Q: What does ωB97X-D3(BJ) give for gaseous AsCl3⁺ (doublet, cation of: arsenic trichloride)?
A: The E_ZPE is 0.120 eV.

Q: What does RPBE//rev-vdW-DF2 give for CH3CH2CH3 surface species on a NiSi2(111) slab with silicon termination (remark: the same calculation in rev-vdW-DF2 missed its lab check)?
A: The adsorption energy E_ads (negative = bound) is 0.15 eV and the formation energy relative to CH4(g) and H2(g) is 1.76 eV.

Q: What does rev-vdW-DF2//r2SCAN+rVV10 give for H2O adsorbed on a full inhibitor layer of (diethylamino)trimethylsilane (bound by SiMe3(NEt2) + H* → SiC3H9* + C4H11N; 2.5 per nm²) on OH-terminated amorphous HfO2 (6.7 OH nm⁻²) (in-plane cell area 1.19 nm²) (remark: r2SCAN+rVV10 missed its lab check on layers' densities and losses; one patch of a glass that a learned potential made)?
A: The ΔE_ads for the molecularly adsorbed state (negative = stable) is -0.78 eV.

Task: estimate the ωB97M-V/SMD//B3LYP-D4 with no outer waters result for the aqueous half-reaction [Pt(OH)3(H2O)3]⁺ + 2 H⁺ + 2 e⁻ ⇌ [Pt(OH)(H2O)3]⁺ + 2 H2O (remark: this method missed its lab check; the method's mean absolute error on like measurements is 0.49 V).
Answer: standard electrode potential relative to the standard hydrogen electrode (SHE) 1.08 V

Q: What does PBEsol on HSE06 geometries give for H_i-F_O in quartz (SiO2) in P3_221, no. 154 (charge -1, spin 1/2, about C1 symmetry, nucleus: O with 2 Si at 1.59 to 1.71 Å, 3.02 Å from the atom with the most spin) (remark: this charge is never the stable one)?
A: The isotropic part of the ¹⁷O hyperfine tensor is -10.4 MHz, the anisotropic ¹⁷O hyperfine coupling constant b (A∥ = a + 2b) is -3.45 MHz, the quadrupolar coupling constant χ of oxygen-17 is -5.31 MHz and the net spin within the atom's Voronoi cell is 0.031 electrons.

Q: What does r2SCAN+rVV10 give for the reaction O-H* + Ru(EtCp)2 → O-Ru(EtCp)* + EtCpH (Ru(EtCp)2 = bis(ethylcyclopentadienyl)ruthenium) at a full inhibitor layer of (dimethylamino)trimethylsilane (bound by SiMe3(NMe2) + H* → SiC3H9* + C2H7N; 3.9 per nm²) on OH-terminated amorphous Ta2O5 (4.7 OH nm⁻²) (in-plane cell area 1.27 nm²) (remark: not checked against measurements; from a constrained structure, not a true saddle; one patch of a glass that a learned potential made; the slab has a lower form)?
A: The transition-state energy relative to the separated reactants is 6.03 eV and the transition-state destabilization by the inhibitor (positive if raised), inhibited minus uninhibited surface at their respective best sites is 5.90 eV.

Q: What does r2SCAN-D4//ωB97X-D3(BJ) give for gaseous GaMe(OAc) (name: (acetato)(methyl)gallium) (remark: not checked against measurements)?
A: The vertical ionization energy is 7.65 eV, the adiabatic IP is 6.44 eV, the vertical electron affinity EA_v is 0.80 eV, the EA_ad is 1.37 eV and the vertical electron detachment energy of the anion is 1.98 eV.

Task: estimate the ωB97M(2)//PBE0-D3(BJ) result for the gas-phase reaction AlH(CH3)Cl → Al(CH2)Cl + H2 (remark: the same calculation in ωB97M-V missed its lab check on main-group barriers).
Answer: enthalpy barrier at 298 K for one step 316.2 kJ/mol

Task: estimate the DD-PBE0 result for substitutional Cl on the O site in amorphous Ga-Zn-O (Ga:Zn = 2:1) (3-fold O site, pre-defect distances 1.84/1.88 Å to Ga and 1.96 Å to Zn) (remark: a learned potential made the glass; not checked against measurements; one site in one model; includes a lasting rearrangement of the glass).
Answer: transition level ε(1+/1−) measured down from the CBM 0.24 eV

Task: estimate the r2SCAN result for a Ga atom (bonded to 4 O; 3.79 Å from the defect) at an O vacancy (charge 0; the missing O was bonded to 2 Ga and 1 Zn; nearest metals Zn at 1.6 Å, Ga at 1.6 Å, Ga at 2.7 Å, Zn at 3.7 Å and Ga at 3.7 Å) in amorphous gallium-zinc oxide (1:1 Ga:Zn) (remark: not checked against measurements; a learned potential made the glass; with the core hole its sign may differ).
Answer: Ga 1s XPS binding energy shift (initial-state approximation) referenced to the mean of all Ga sites in the defect-free film 0.48 eV and initial-state contribution to the Ga 1s binding energy shift, referenced to the same atom with no defect present 0.10 eV

Q: What does ωB97M-V//ωB97X-D3(BJ) give for gaseous Fe(C2H4)(CO)4 (name: tetracarbonyl(ethylene)iron) (remark: not checked against measurements)?
A: The E(neutral) − E(anion) at the optimised anion geometry (weakly bound fragments) is 2.73 eV.

Task: estimate the r2SCAN+rVV10 result for a free-standing α-PbO2-type (Pbcn) SnO2(001) slab with 5 cation layers (Miller indices referred to a 4.7 × 5.7 × 5.2 Å cell, clean surface) (remark: this method missed its lab check).
Answer: expansion (+) or contraction (−) of the 1–2 cation layer spacing relative to bulk (numbering starts at the outermost layer, both faces averaged) 0.6 % and expansion (+) or contraction (−) of the 2–3 cation layer spacing relative to bulk (numbering starts at the outermost layer, both faces averaged) 1.4 %

Q: What does RPBE on rescaled r2SCAN geometries give for brittle cleavage parallel to the (111) crystallographic plane of CoSi2 in Fm-3m, no. 225 (C1 (fluorite) structure, split across an interplanar gap of 1.53 Å, exposing silicon on each side) (remark: not checked against measurements)?
A: The relaxed W_sep (1×1 cell, total for the two surfaces) is 2.62 J/m^2, the rigid W_sep (both faces together, unrelaxed) is 2.71 J/m^2 and the ideal cleavage strength (rigid separation, estimated at the opening where the r2SCAN stress peaks) is 26.3 GPa.

Task: estimate the optB88-vdW//PBE0-D3(BJ) result for the gas-phase reaction Al(CH3CH(CH2)CH3)2(EtCp) → Al(EtCp) + CH3CH(CH3)CH2CH2CH(CH3)CH3 (remark: not checked against measurements).
Answer: ΔH_rxn at 298 K 30.9 kJ/mol

Task: estimate the rev-vdW-DF2//r2SCAN+rVV10 result for the reaction Ru(tmm)(CO)3 → C7H5O3Ru* + H* (by C-H scission; Ru(tmm)(CO)3 = tricarbonyl(trimethylenemethane)ruthenium) at a full inhibitor layer of acetic acid (bound by AcOH → C2H3O* + O* + ½ H2; 3.9 per nm²), less one molecule per cell, on clean (110) surface of molybdenum (in-plane cell area 1.54 nm²) (remark: not checked against measurements; no path to this product was searched).
Answer: ΔE_rxn (separated reactants → adsorbed products) -0.48 eV

Q: What does B2GP-PLYP-D3(BJ)//ωB97X-D3(BJ) give for the gas-phase ion-pair formation e⁻ + ZnMe(OPh) → ZnMe⁺ + OPh⁻ + e⁻ (remark: not checked against measurements)?
A: The thermochemical threshold Eth(0 K) is 8.21 eV.